Computed values

[LAK on r2SCAN geometries] MgZnO2, Pmc2₁ phase, with 12.5% of Zn replaced by W (2.6 × 10^21 cm^-3), ordered alloy, periodic neutral dopants, undoped r2SCAN lattice, site symmetry m, no SOC (remark: not checked against measurements; the host is distorted throughout the cell; another form is close in energy, and other methods may prefer it; the valence band edge is ill-defined): mean energy of the lowest majority-spin W d level in the conduction band (above the valence band edge) = 4.40 eV, bottom of the lowest majority-spin W d level in the conduction band (above the valence band edge) = 4.18 eV, top of the lowest majority-spin W d level in the conduction band (above the valence band edge) = 4.69 eV, filling of the lowest majority-spin W d level in the conduction band = 0.0 %, share on W of the lowest majority-spin W d level in the conduction band = 60 %